{"compound": "rhombohedral RaCo₂(PO₄)₂", "space_group": "R3̄", "method": "r2SCAN+U", "absolute local spin moment on Co including SOC [μB]": 2.63, "net μ_spin (SOC) [μB per formula unit]": 5.99}
{"compound": "Cs2NpSe2Br2", "space_group": "I4/mmm", "method": "r2SCAN+rVV10", "absolute local spin moment on Np including SOC [μB]": 2.85}
{"compound": "double perovskite barium manganese tungstate", "space_group": "Fm3̄m", "method": "r2SCAN+U", "absolute local spin moment on Mn including SOC [μB]": 4.24}
{"compound": "SrFe2I8", "space_group": "C2/m", "method": "r2SCAN+U+rVV10", "absolute local spin moment on Fe including SOC [μB]": 3.79}
{"compound": "monoclinic Tl₃LaCe₂Se₆", "space_group": "C2/m", "method": "r2SCAN+rVV10", "absolute local spin moment on Ce including SOC [μB]": 0.97}
{"compound": "tetragonal Na₂NpF₈", "space_group": "I4/mmm", "method": "DFT (r2SCAN)", "absolute local spin moment on Np including SOC [μB]": 0.85, "net μ_spin (SOC) [μB per formula unit]": 0.90}
{"compound": "CuHgNiF6", "space_group": "P42nm", "method": "r2SCAN+U", "absolute local spin moment on Cu including SOC [μB]": 0.81, "absolute local spin moment on Ni including SOC [μB]": 1.73, "net μ_spin (SOC) [μB per formula unit]": 1.00}
{"compound": "monoclinic RbTl₂PuCl₆", "space_group": "P2₁/c", "method": "r2SCAN+U", "absolute local spin moment on Pu including SOC [μB]": 4.55, "net μ_spin (SOC) [μB per formula unit]": 4.85}
{"compound": "cubic YbIr₂", "space_group": "Fd3̄m", "method": "DFT (r2SCAN)", "absolute local spin moment on Yb including SOC [μB]": 0.23}
{"compound": "cubic Rb₄U₃PuS₁₂", "space_group": "Im3̄m", "method": "r2SCAN+rVV10", "absolute local spin moment on Pu including SOC [μB]": 3.69}
{"compound": "hexagonal MnNi₆Sn", "space_group": "P6̄m2", "method": "DFT (r2SCAN)", "absolute local spin moment on Mn including SOC [μB]": 3.78, "absolute local spin moment on Ni including SOC [μB]": 0.55, "net μ_spin (SOC) [μB per formula unit]": 6.79}
{"compound": "tetragonal V₂Ir₃Ga", "space_group": "P4/mmm", "method": "DFT (r2SCAN)", "absolute local spin moment on V including SOC [μB]": 0.73}
{"compound": "tetragonal MnNi₂Au", "space_group": "I4/mmm", "method": "DFT (r2SCAN)", "absolute local spin moment on Mn including SOC [μB]": 3.80, "absolute local spin moment on Ni including SOC [μB]": 0.53, "net μ_spin (SOC) [μB per formula unit]": 4.83}
{"compound": "tetragonal TlMgPuO₆", "space_group": "P4₂nm", "method": "DFT (r2SCAN)", "absolute local spin moment on Pu including SOC [μB]": 1.09}
{"compound": "monoclinic BaBePuN₃", "space_group": "P2₁/m", "method": "DFT (r2SCAN)", "absolute local spin moment on Pu including SOC [μB]": 2.82, "net μ_spin (SOC) [μB per formula unit]": 2.86}
{"compound": "monoclinic NaPuGe₂Br₈", "space_group": "P2/m", "method": "r2SCAN+rVV10", "absolute local spin moment on Pu including SOC [μB]": 4.62, "net μ_spin (SOC) [μB per formula unit]": 4.85}